[DFT (r2SCAN)] barium iridium platinum germanide (Ba2IrPt3Ge4) (space group P-4m2), Sr_Ba defect, site fraction 1/8: electronic DOS in a window of about ±0.4 eV centered on the Fermi energy = 0.531 states/eV per atom
[PBEsol+DMFT] technetium chloride (TcCl3) (space group C2/m), sheet, layer number N = 1: maximum long-time d-shell magnetic moment in the paramagnetic phase = 0.740 μ_B, largest instantaneous d-shell magnetic moment = 1.666 μ_B, mass enhancement factor = 1.794
[r2SCAN+rVV10] yttrium ruthenium cobalt silicide (Y2Ru3CoSi4) (space group P-4m2), Y_i[0] defect, calculated in a cell of 30 atoms: electronic DOS in a window of about ±0.4 eV centered on the Fermi energy = 0.416 states/eV per atom
[DFT (PBEsol)] Ti-Ir compound TiIr5 (space group Cmmm), Vac_Ir[0] defect (site 3 of 3), 36-atom simulation cell, Ir-rich chemical potentials: E_form = 2.68 eV
[EV93] ordered Sr1.5Ca0.5Zn (space group P4/mmm), Vac_Ca[0] defect, calculated in a cell of 24 atoms: electronic DOS in a window of about ±0.4 eV centered on the Fermi energy = 0.917 states/eV per atom
[hybrid DFT (HSE06)] ordered GaP0.75As0.125Sb0.125 (space group Amm2), Vac_Ga[0] defect (next to 3 P and 1 Sb), calculated in a cell of 32 atoms: calculated largest spacing between adjacent energy levels near the Fermi level = 0.799 eV, calculated energy gap between occupied and unoccupied states = 0.000 eV
[DFT-LDA] Ga5N2P3 (space group Imm2): electronic DOS in a window of about ±0.2 eV centered on the Fermi energy = 0.011 states/eV per atom
[optB88-vdW] Pb2ZrTiO6 (space group Pmm2), F substituting for O (next to 2 Ti), 16.7% F: total spin moment ms of the cell = 0.968 μ_B, largest single-site spin moment (m_max) = 0.832 μ_B
[DFT (r2SCAN)] calcium manganese fluoride (CaMnF6) (space group C2/m), (010) surface plane, 8.6 Å thick layer: surface energy γ = 0.66 J m-2
[DFT (r2SCAN)] Ti-Ta-Nb-Ru compound Ti3Ta2NbRu6 (space group P4mm), W_Ta defect (site 2 of 2), site fraction 1/4: electronic DOS in a window of about ±0.4 eV centered on the Fermi energy = 0.768 states/eV per atom
[DFT-LDA] aluminum boride (AlB2) (space group P6/mmm): electronic DOS in a window of about ±0.4 eV centered on the Fermi energy = 0.126 states/eV per atom
[r2SCAN+rVV10] TaPt2SSe5 (space group Cm), Vac_Ta[0] defect, 36-atom supercell, referenced to the pure elements: E_form = 2.44 eV